Simulation summary

Crystal  Symmetry  System  Functional  Remark  Result
a-In–Ga–Zn–O with cation ratio In:Ga:Zn = 5:1:6  -  O atom (bonded to 1 In and 3 Zn; 3.17 Å from the defect) at interstitial H (charge -1; as H on metal; nearest metals Zn at 1.7 Å, Zn at 1.9 Å, In at 2.3 Å, Zn at 2.5 Å and Zn at 3.1 Å)  HSE06 on r²SCAN geometries  such values missed their lab check; a learned potential made the glass; usually not the lowest form at this charge; includes a lasting rearrangement of the glass  ¹⁷O quadrupolar coupling constant C_Q -1.59 MHz
a-In–Ga–Zn–O with cation ratio In:Ga:Zn = 2:1:3  -  O atom (neighbours In at 2.04 Å (which has 4 O), In at 2.13 Å (5 O), In at 2.18 Å (6 O)), defect-free, melt-quenched sample 3, broadened by 1 eV, energy scale aligned to the experimental peak of ZnO  r²SCAN with half a core hole  such values missed their lab check; a learned potential made the glass  oxygen K-edge photoabsorption onset (defined by σ reaching 0.25 Mb) 530.71 eV; centroid energy of the O K-edge absorption spectrum between 528 and 548 eV 538.07 eV; energy of the 1st of 3 peaks in the oxygen K-edge X-ray absorption spectrum 532.0 eV; O K-edge XAS peak position (peak 2 of 3) 534.4 eV; energy of the 3rd of 3 absorption maxima at the oxygen K edge 538.0 eV
magnesium oxide (MgO)  -  N-on-O substitution (NO), total spin moment of 0 μB in the +3 charge state and 1 μB in the +2 charge state  DFT (r2SCAN)  it has rearranged away from the named sites; the spin is unsure; one charge is never the lowest (negative U); one vibration describes it poorly; one charge would lose its carrier to a band; such values missed their lab check  effective harmonic phonon energy of the q = +3 potential energy curve in the +3/+2 configuration coordinate diagram 64 meV; mean number of phonons emitted (Huang–Rhys factor) on relaxing in charge state +2 from the charge +3 geometry 100; effective harmonic phonon energy of the q = +2 potential energy curve in the +3/+2 configuration coordinate diagram 41 meV
α-cristobalite SiO2(101) slab bearing 4.9 single silanols (≡Si-OH) per square nanometer of surface  -  band of the antisymmetric C-H stretch of CH3 bonded to C (2 modes per cell) at the reacting site after the step O-H* + Hf(MeCp)2Me(OMe) → O-Hf(MeCp)Me(OMe)* + MeCpH, 1.6 nm² per periodic cell  r²SCAN+rVV10  the product may have lower forms  average length of the stretching bonds 1.093 Å; axial component of the bond's Cartesian interatomic force constant 29.8 eV/Å²
a-In–Ga–Zn–O with cation ratio In:Ga:Zn = 4:1:1  -  metal with a share of the trapped electrons at an O vacancy holding one H (charge -1; with two electrons trapped on metals)  LAK ΔSCF on r²SCAN geometries  not checked against measurements; a learned potential made the glass; most sites may ionize in a larger cell; some sites aren't minima in HSE06; some sites include a lasting rearrangement of the glass; most sites are probably less stable than at charge +1  site-to-site variation (1σ) in the Ga 2p core-level shift across the 9 sites where the atom in question is Ga 0.21 eV; site-to-site variation (1σ) in the In 3d core-level shift across the 33 sites where the atom in question is In 0.25 eV
monoclinic zirconium dioxide  P21/c, #14  Cl-on-O substitution complexed with an O vacancy (ClO–VO), charge 0, spin 1/2, on the O site with 3 Zr at a mean 2.09 Å and the O site with 3 Zr at a mean 2.09 Å, about C1 symmetry, nucleus: Zr with 7 O at 2.07 to 2.27 Å, 3.09 Å from the atom with the most spin  PBEsol on HSE06 geometries  not checked against measurements  C_Q(⁹¹Zr) -9.91 MHz
unpassivated (010) face of β-Ga2O3  -  ordered monolayer of the thiol C10H5F17S (R-SH → RS* + H*, R = 1H,1H,2H,2H-perfluorodecyl, H* on a surface anion)  optB88-vdW on rev-vdW-DF2 geometries  this kind of calculation missed its lab check  preferred areal density based on per-molecule energy (1.46 versus 2.91) 1.46 molecules/nm²
reconstructed hydroxylated tetragonal SrTiO3(001), SrO-terminated, with OH bridging two Sr and lattice OH, after adsorbing 3.3 HCl per nm²  -  1.21 nm² slab cell  r²SCAN+rVV10  a rebuilt layer, which a real surface needn't reach; from a provisional projection  mean ICOHP per H–O bond, added H with 1 O neighbours -9.02 eV; mean ICOBI per H–O bond, added H with 1 O neighbors 0.75
cubic aluminum antimonide (AlSb)  F-43m, #216  H_i at the 30° Sb-core Shockley partial, Burgers vector 1/6⟨112⟩, line along ⟨110⟩, glide plane (111), core structure: glide set, with its core atoms paired along the line, one defect per 17.5 Å of line  DFT (r2SCAN)  -  d_min(H–X) in bulk, X = any neighboring atom, charge state -1 1.84 Å; Lowdin charge of H, bulk defect in charge state -1 -0.22 e
Tb-doped polar orthorhombic Hf0.5Zr0.5O2 (Pca2₁) with Tb on 18.8% of cation sites and charge-compensating vacancies on 4.69% of O sites  -  fully relaxed (zero stress), one Hf13Zr13Tb6O61 SQS realization, single ferroelectric domain, Voigt axes 1 ∥ long lattice vector and 3 ∥ P counted from fluorite  hybrid DFT (HSE06)  not checked against measurements; the polar phase is strongly distorted; a more distorted form of the stress-free polar phase is lower  elastic tensor component C11 313 GPa; elastic tensor component C22 375 GPa; elastic tensor component C33 369 GPa; elastic tensor component C23 129 GPa; elastic tensor component C13 99 GPa; elastic tensor component C12 126 GPa
the reaction SiI3OCH3* → SiI2OCH3* + I* on Si-terminated NbSi2(10-12) precovered with 11.7 O per nm²  -  1.53 nm² cell  harmonic transition-state theory on rev-vdW-DF2  this method missed its lab check on clean surfaces' barriers; the surface itself rearranges; the layer has a lower arrangement that the search missed; the layer rearranges into a higher form than its reference, and a lower one may exist; may include a further rebuilding of the surface  log10 of the forward rate constant in s⁻¹ at 200 °C 5.4; log10 of the forward rate constant in s⁻¹ at 300 °C 6.7; log10 of the forward rate constant in s⁻¹ at 400 °C 7.6
Re diffusing along the Σ11 (113)[1-10] STGB of fcc Ir  -  -  DFT (PBEsol)  the same calculation in r2SCAN missed its lab check  activation enthalpy of diffusion in the [1-10] direction, including any defect formation enthalpy 3.31 eV; activation enthalpy of diffusion in the [33-2] direction, including any defect formation enthalpy 4.89 eV